First-principles data

According to harmonic transition-state theory on rev-vdW-DF2, the reaction cyclo[CH(CH2CH3)CH2CH2CH2CH2CH2]* → cyclo[C(CH2CH3)CH2CH2CH2CH2CH2]* + H* on Mo(111) (remark: this method missed its lab check on barriers) has a log10 of the forward rate coefficient in s⁻¹ at 200 °C of 8.1, a log10 of the forward rate coefficient in s⁻¹ at 300 °C of 8.8, a log10 of the forward rate coefficient in s⁻¹ at 400 °C of 9.4, a log10 of the backward rate constant in site⁻¹ s⁻¹ at 300 °C and unit coverages of 7.8 and a log10 of the probability of reaction per surface impingement from the gas at 300 °C of -1.3.
At the harmonic transition-state theory on optB88-vdW//rev-vdW-DF2 level, the reaction Ru(dmbd)(CO)3* → Ru(dmbd)(CO)2* + CO* on Ru(0001) precovered with 0.6 dmbd per nm² (1.59 nm² cell, dmbd: 2,3-dimethylbutadiene) (remark: the same calculation in rev-vdW-DF2 missed its lab check on clean surfaces' barriers; a ligand is bound by another atom than usual; may be too fast, as any rise to the separated fragments isn't counted) shows a log10 of the forward rate coefficient in s⁻¹ at 200 °C of 9.0, a log10 of the forward rate coefficient in s⁻¹ at 300 °C of 9.6 and a log10 of the forward rate coefficient in s⁻¹ at 400 °C of 10.0.